DFT results

compound; symmetry; functional; remark; result
MoTbB4; Pbam; HSE06; 4f levels left out; calculated bandgap energy 0.47 eV
AlZn3Zr12; P4/mmm; r2SCAN; -; "reflectivity at 450 nm 54 %; reflectivity at 550 nm 58 %; reflectivity at 633 nm 60 %; reflectivity at 650 nm 60 %"
sodium trithiocarbonate; C2/c; r2SCAN shifted to the HSE06 gap; -; "principal index of refraction at λ = 589 nm with vibration direction 28° from c 1.78; refractive index at 589 nm for light polarized along b 2.27; refractive index for 589 nm light polarised at an angle of 45° to the a-axis 2.28"
CoKP3O9; P-6c2; r2SCAN+U; -; "energy above the convex hull 11 meV atom⁻¹; theoretical density 2.96 g cm⁻³"
CaInSn; P63/mmc; r2SCAN; -; "mean Bader effective charge QB of Ca 1.37 e; mean Bader effective charge QB of In -0.41 e; mean Bader effective charge QB of Sn -0.97 e"
VCu2Rb3Cl9; P-3m1; r2SCAN+U+rVV10; -; "Drude plasma frequency 0.62 eV; √⟨v_F²⟩ 1.42 ×10⁵ m/s; ρλ 211 ×10⁻¹⁶ Ω m²; min. plasma freq. 0.37 eV; maximum plasma frequency 0.72 eV; ρλ along the most favorable axis 173 ×10⁻¹⁶ Ω m²"
BiLa4Te3; R-3m; r2SCAN+rVV10; -; average interband dielectric loss factor ε″ over the 800–2500 nm band 3.7
TaTiInO6; P-31c; r2SCAN; -; "hole effective mass in the ab plane 4.9 m0; c-axis hole effective mass 0.94 m0"